We ran r2SCAN meta-GGA on GeO2 on Ge(001) with Sb incorporated on Ge sites at the interface (1.55×10¹⁴ per cm²) (remark: energies inside the oxide are probably several eV too high; an idealized interface; this method failed its lab check) and found that its energy relative to the main interface site (in place of Ge, in the interior of Ge) is 0.16 eV, its energy relative to the main interface site (in place of Ge, in the sixth atomic layer of Ge) is 0.17 eV, its energy relative to the main interface site (in place of Ge, in the third atomic layer of Ge) is 0.21 eV, its energy relative to the main interface site (in place of Ge, in the second atomic layer of Ge) is 0.00 eV, its energy relative to the main interface site (in place of Ge, in the first atomic layer of Ge) is 0.29 eV and its energy relative to the main interface site (in place of Ge, in the interior of GeO2) is 1.42 eV.

When In in place of Si at the interface of SiO2 on Si(001), abrupt model (1.69×10¹⁴ per cm²) is calculated with r2SCAN meta-GGA (remark: energies inside the insulator are largely the cost of charging the slab; an idealized interface; this method failed its lab check), the energy relative to the main interface site (in place of Si, in the interior of Si) is 0.10 eV, the energy relative to the main interface site (in place of Si, in the sixth atomic layer of Si) is 0.04 eV, the energy relative to the main interface site (in place of Si, in the third atomic layer of Si) is 0.00 eV, the energy relative to the main interface site (in place of Si, in the second atomic layer of Si) is 0.11 eV, the energy relative to the main interface site (in place of Si, in the first atomic layer of Si) is 0.97 eV and the energy relative to the main interface site (in place of Si, in the interior of SiO2) is 5.44 eV.

We ran r2SCAN meta-GGA on B in place of Al, Ga or In at the interface of In0.5Al0.5P on In0.5Ga0.5P(001) (1.55×10¹⁴ per cm²) and found that its energy relative to the main interface site (in place of In, in the interior of In0.5Ga0.5P) is 0.06 eV, its energy relative to the main interface site (in place of Ga, in the interior of In0.5Ga0.5P) is 0.01 eV, its energy relative to the main interface site (in place of Ga, in the eighth atomic layer of In0.5Ga0.5P) is 0.01 eV, its energy relative to the main interface site (in place of In, in the fourth atomic layer of In0.5Ga0.5P) is 0.07 eV, its energy relative to the main interface site (in place of Ga, in the fourth atomic layer of In0.5Ga0.5P) is 0.00 eV and its energy relative to the main interface site (in place of Ga, in the second atomic layer of In0.5Ga0.5P) is 0.02 eV.

We ran r2SCAN meta-GGA on Ge in place of Si at the interface of SiO2 on Si(110), graded model (1.59×10¹⁴ per cm²) (remark: energies inside the oxide are probably several eV too high; an idealized interface; this method failed its lab check) and found that its energy relative to the main interface site (in place of Si, in the interior of Si) is 0.11 eV, its energy relative to the main interface site (in place of Si, in the fifth atomic layer of Si) is 0.11 eV, its energy relative to the main interface site (in place of Si, in the first atomic layer of Si) is 0.71 eV, its energy relative to the main interface site (in place of Si, in the second atomic layer of Si) is 0.00 eV, its energy relative to the main interface site (in place of O, in the interior of SiO2) is 2.99 eV and its energy relative to the main interface site (in place of Si, in the interior of SiO2) is 3.97 eV.